LiAl3Sb2Te2 in P-4m2 / r²SCAN+rVV10 / ρ 4.15 g/cc / ΔE vs. competing phases 13 meV atom⁻¹ / E_coh 3.45 eV/atom
Sr3Ca2YAlSn5O18 in P21 / HSE06 / ρ 5.98 g/cc / ΔE vs. competing phases 40 meV atom⁻¹
AcN in R3m / optB86b-vdW / ρ 9.55 g/cc / ΔE vs. competing phases -154 meV atom⁻¹
Zn6Ge5SiAs12 in I-4 / r2SCAN / ρ 5.21 g/cc / ΔE vs. competing phases 0 meV atom⁻¹ / E_coh 3.04 eV/atom
Nb5P3 in I4/mcm / PBEsol / ρ 7.75 g/cc / ΔE vs. competing phases 101 meV atom⁻¹ / electronic density of states at the Fermi level N(EF) 0.57 per eV per atom
Lu3HfPt4Sn4 in I-42m / r2SCAN / ρ 11.95 g/cc / ΔE vs. competing phases 13 meV atom⁻¹ / E_coh 5.70 eV/atom / electronic density of states at the Fermi level N(EF) 0.60 per eV per atom
AuOCl in R-3 / r2SCAN / ρ 7.08 g/cc / ΔE vs. competing phases -29 meV atom⁻¹ / E_coh 2.81 eV/atom
Ta4CoSi in I422 / r2SCAN / ρ 14.29 g/cc / ΔE vs. competing phases -36 meV atom⁻¹ / E_coh 7.30 eV/atom / electronic density of states at the Fermi level N(EF) 0.77 per eV per atom
BaLaScZrO6 in Pc / r2SCAN / ρ 6.00 g/cc / ΔE vs. competing phases 33 meV atom⁻¹ / E_coh 6.95 eV/atom
orthorhombic Ca2Sn / r2SCAN / ρ 3.45 g/cc / ΔE vs. competing phases -64 meV atom⁻¹ / E_coh 3.24 eV/atom; vs measured: density 3.47 g/cm³ (single crystal, 273 K)
MoO3 in P2/c / r2SCAN / ρ 4.41 g/cc / ΔE vs. competing phases -33 meV atom⁻¹ / E_coh 5.61 eV/atom; vs measured: MoO3 (molybdite, Pnma): density 4.71 g/cm³ (299 K, X-ray density); MoO3 (orthorhombic, Pnma): cohesive energy 2136 kJ/mol (atomization energy at 0 K)
Cs8Ta6O19 in I4/m / r2SCAN / ρ 5.87 g/cc / ΔE vs. competing phases -27 meV atom⁻¹ / E_coh 6.02 eV/atom
Pd2CuSn in P4/mmm / r2SCAN / ρ 10.68 g/cc / ΔE vs. competing phases 44 meV atom⁻¹ / E_coh 4.19 eV/atom / electronic density of states at the Fermi level N(EF) 0.36 per eV per atom; vs measured: Pd2CuSn (cabriite, Pmmm): density 10.7 g/cm³ (calculated from measured cell, X-ray)
As2S3 in C2 / r²SCAN+rVV10 / ρ 3.40 g/cc / ΔE vs. competing phases 9 meV atom⁻¹ / E_coh 3.23 eV/atom; vs measured: As2S3 (orpiment, P21/c): density 3.4 g/cm³; As2S3 (phase not stated): cohesive energy 3.32 eV per atom (heats of formation)
FeNiPt2 in P4/mmm / r2SCAN / ρ 15.50 g/cc / E_coh 5.40 eV/atom / electronic density of states at the Fermi level N(EF) 0.977 per eV per atom; vs measured: density 15.39 g/cm³ (ferronickelplatinum, calculated from X-ray cell)
POBr in P212121 / r²SCAN+rVV10 / ρ 3.11 g/cc / ΔE vs. competing phases 116 meV atom⁻¹ / E_coh 3.70 eV/atom
Sc2S3 in C2/m / HSE06 / ρ 2.87 g/cc / ΔE vs. competing phases 42 meV atom⁻¹; vs measured: Sc2S3 (Fddd): density 2.897 g/cm³ (pycnometry)
Be2GeSiN4 in Pmn21 / r2SCAN / ρ 4.16 g/cc / ΔE vs. competing phases 1 meV atom⁻¹ / E_coh 5.49 eV/atom
LiPdTe2 in R-3m / r2SCAN / ρ 6.53 g/cc / ΔE vs. competing phases 160 meV atom⁻¹ / E_coh 3.06 eV/atom / electronic density of states at the Fermi level N(EF) 0.63 per eV per atom
Ac2InN3 in Pnma / r2SCAN / ρ 9.41 g/cc / ΔE vs. competing phases -46 meV atom⁻¹ / E_coh 4.91 eV/atom
HfNb3S8 in P2/m / vdW-DF-cx / ρ 5.12 g/cc / ΔE vs. competing phases 39 meV atom⁻¹ / electronic density of states at the Fermi level N(EF) 0.36 per eV per atom
GaAsHCl in P3m1 / r²SCAN+rVV10 / ρ 3.53 g/cc / ΔE vs. competing phases 20 meV atom⁻¹ / E_coh 3.01 eV/atom
LuYAsTe in R3m / r²SCAN+rVV10 / ρ 7.54 g/cc / ΔE vs. competing phases 20 meV atom⁻¹ / E_coh 5.31 eV/atom / electronic density of states at the Fermi level N(EF) 0.36 per eV per atom
PbTiO3 in R-3c / r2SCAN / ρ 8.26 g/cc / E_coh 5.72 eV/atom; vs measured: PbTiO3 (P4mm): density 7.9 g/cm³ (single crystal)